Computed values

[transition-state theory on rev-vdW-DF2//r2SCAN+rVV10] clean TiN(100), reaction [C2H3O2]* + RuCpEt(CO)2 → [C2H3O2]Ru(C5H5)Et(CO)* + CO (RuCpEt(CO)2 = dicarbonyl(cyclopentadienyl)(ethyl)ruthenium) at a full inhibitor layer of acetic acid (bound by AcOH → C2H3O2* + ½ H2; 5.6 per nm²), 1.78 nm² cell, gas at 10 Pa (remark: not checked against measurements; from a constrained structure, not a true saddle; with estimated vibrations): log10 of the rate constant from the adsorbed state in s⁻¹ at 250 °C = -38.5
[transition-state theory on rev-vdW-DF2//r2SCAN+rVV10] amorphous SiO2 surface with an OH density of 4.1 nm⁻², reaction O-H* + Ru(EtCp)2 → O-Ru(EtCp)* + EtCpH (Ru(EtCp)2 = bis(ethylcyclopentadienyl)ruthenium) at a full inhibitor layer of 2,2,6,6-tetramethyl-3,5-heptanedione (enol) (bound by Hthd + OH* → C11H19O2* + H2O; 1.4 per nm²), less one molecule per cell,, 1.45 nm² cell, gas at 10 Pa (remark: not checked against measurements; one patch of a glass that a learned potential made; the slab has a lower form; with estimated vibrations): common logarithm of k_des in s⁻¹ for the volatile product at 250 °C = -1.0
[transition-state theory on optB88-vdW//r2SCAN+rVV10] amorphous Si3N4 with 4.3 NH2 and 4.3 NH per nm², reaction N-H* + Hf(NMe2)4 → N-Hf(NMe2)3* + HNMe2 (Hf(NMe2)4 = tetrakis(dimethylamido)hafnium) at a full inhibitor layer of benzoic acid (bound by PhCOOH + NH2* → C7H5O2* + NH3; 4.3 per nm²), 1.16 nm² cell, gas at 10 Pa (remark: not checked against measurements; from a constrained structure, not a true saddle; its edge-sharing tetrahedra may be unusually reactive; one patch of a glass that a learned potential made; the final products' energy is unknown; the slab has a lower form; with estimated vibrations): log10(r_net / s⁻¹) per site at 150 °C, competing reactions neglected = -95.0, log10(r_net / s⁻¹) per site at 250 °C, competing reactions neglected = -78.1, log10(r_net / s⁻¹) per site at 350 °C, competing reactions neglected = -66.6
[r2SCAN+rVV10] amorphous HfO2 surface with an OH density of 6.7 nm⁻², full inhibitor layer of (dimethylamino)dimethyl(3,3,3-trifluoropropyl)silane (bound by SiMe2(C2H4CF3)(NMe2) + H* → SiC5H10F3* + C2H7N), 1.19 nm² cell, 1.7 molecules per nm² (remark: one patch of a glass that a learned potential made): slab highest occupied molecular orbital (HOMO) energy, E − E_vac = -5.73 eV, conduction band minimum of the slab relative to vacuum = -1.41 eV
[transition-state theory on r2SCAN+rVV10] bare copper(111), HfCl4 adsorbed on a full inhibitor layer of butanoic acid (bound by nPrCOOH → C4H7O2* + ½ H2; 6.1 per nm²), 1.48 nm² cell, gas at 10 Pa (remark: not checked against measurements; with estimated vibrations): log10 of the equilibrium fractional coverage of the molecular (non-dissociated) precursor state at 250 °C, ignoring its reactions = -10.0
[optB88-vdW//r2SCAN+rVV10] bare Ru(0001), reaction Ru(tmm)(CO)3 → Ru(tmm)(CO)2* + CO* (Ru(tmm)(CO)3 = tricarbonyl(trimethylenemethane)ruthenium) at a full inhibitor layer of octylphosphonic acid (bound by OctPO3H2 → PC8H18O3* + ½ H2; 5.7 per nm²), 1.57 nm² cell (remark: not checked against measurements; a surface atom is drawn up, over an unknown barrier; an inhibitor lifts off the surface, over an unknown barrier; includes a rearrangement of the surface; other bonds change too; the top may be a constrained point on the way into the layer): transition-state energy referenced to the reactants at infinite separation = 6.93 eV, ΔETS = ETS(with inhibitor) − ETS(without inhibitor), best site on each surface = 10.08 eV
[r2SCAN+rVV10] bare tungsten(110), tetrakis(dimethylamido)hafnium adsorbed on a full inhibitor layer of benzoic acid (bound by PhCOOH → C7H5O2* + ½ H2; 2.0 per nm²), 1.48 nm² cell (remark: not checked against measurements): adsorption energy for molecular (undissociated) adsorption, negative if favorable = -0.91 eV
[r2SCAN+rVV10] adsorbate-free amorphous Al2O3, reaction [C6H5N]H* + Ru(EtCp)2 → [C6H5N]Ru(EtCp)* + EtCpH (Ru(EtCp)2 = bis(ethylcyclopentadienyl)ruthenium) at a full inhibitor layer of aniline (bound by aniline → C6H6N* + H*; 2.7 per nm²), 1.11 nm² cell (remark: an unconfirmed saddle; one patch of a glass that a learned potential made): net Bader charge of the reacting N atom at the TS = -1.60 e, net Bader charge of the reacting H atom at the TS = 0.27 e, net Bader charge of the reacting Ru atom at the TS = 0.73 e, net Bader charge of the reacting C atom at the TS = -0.27 e
[HSE06-D3(BJ)//r2SCAN+rVV10] native cobalt oxide, modelled as wurtzite CoO(0001) with 5.7 bridging OH/nm², reaction Mo(NtBu)2(NMe2)2 → Mo(NtBu)2(NMe2)* + NMe2* (Mo(NtBu)2(NMe2)2 = bis(tert-butylimido)bis(dimethylamido)molybdenum), 1.40 nm² cell (remark: r2SCAN+rVV10 missed its lab check on barriers; a lower path may exist): surface reaction barrier starting from the adsorbed state = 1.06 eV, transition-state energy referenced to the reactants at infinite separation = -0.58 eV
[r2SCAN+rVV10] Si(100)-(2×1), with one H on each dimer atom, carrying the product of Mo(PhEt)2 → Mo(PhEt)* + PhEt (with further changes of bonds), reaction MoH2(PhEt)* + H2 → MoH2(H2)* + PhEt, 1.18 nm² cell (remark: not checked against measurements; the precursor's own reaction is doubtful): reaction energy from the separated reactants to the separated products, with the surface annealed = 2.42 eV
[transition-state theory on optB88-vdW//r2SCAN+rVV10] amorphous WO3 with 4.1 OH per nm² (a model of tungsten's native oxide), carrying the product of Ru(PhEt)(Et-chd) → Ru(PhEt)* + Et-chd, H2 adsorbed, 1.46 nm² cell (remark: not checked against measurements; its electronic state is in doubt; one patch of a glass that a learned potential made; the precursor's own reaction is doubtful): log10 of the first-order rate constant for molecular desorption in s⁻¹ at 150 °C = 12.6, log10 of the first-order rate constant for molecular desorption in s⁻¹ at 250 °C = 12.7, log10 of the first-order rate constant for molecular desorption in s⁻¹ at 350 °C = 12.8, log10 of the first-order rate constant for molecular desorption in s⁻¹ at 450 °C = 12.8
[r2SCAN+rVV10] (0001) facet of wurtzite-type ZnO bearing 5.6 bridging hydroxyl (OH) groups per square nanometer, HfCl4 adsorbed on a full inhibitor layer of butanethiol (bound by BuSH + OH* → C4H9S* + H2O; 5.5 per nm²), less one molecule per cell,, 1.44 nm² cell (remark: not checked against measurements; includes a rearrangement of the surface; the polar slab has an unscreened field): adsorption energy for molecular (undissociated) adsorption, negative if favorable = -0.86 eV
[transition-state theory on optB88-vdW//r2SCAN+rVV10] hexagonal La2O3(0001) surface with a hydroxyl density of 10.0 OH/nm², HfCl4 adsorbed on a full inhibitor layer of aniline (bound by aniline + OH* → C6H6N* + H2O; 3.3 per nm²), 1.20 nm² cell, gas at 10 Pa (remark: not checked against measurements; the slab has a lower form; the surface has many forms, and lower ones may exist; with estimated vibrations): log10 of the equilibrium fractional coverage of the molecular (non-dissociated) precursor state at 250 °C, ignoring its reactions = -8.3
[HSE06-D3(BJ)//r2SCAN+rVV10] amorphous MoO3 with 4.1 × 10¹⁴ OH/cm² (model of Mo native oxide), H2 adsorbed on a full inhibitor layer of ethanol (bound by EtOH + OH* → C2H5O* + H2O; 3.4 per nm²), 1.46 nm² cell (remark: r2SCAN+rVV10 missed its lab check on layers' densities and losses; one patch of a glass that a learned potential made): adsorption energy for molecular (undissociated) adsorption, negative if favorable = -0.15 eV
[r2SCAN+rVV10] bare cobalt(0001), reaction Ru(acac)2(CO)2 → C12H13O6Ru* + H* (by C-H scission; Ru(acac)2(CO)2 = bis(acetylacetonato)dicarbonylruthenium), 1.47 nm² cell (remark: this method missed its lab check on barriers; a higher saddle may lie on the way; an unconfirmed saddle): transition-state energy referenced to the reactants at infinite separation = -2.02 eV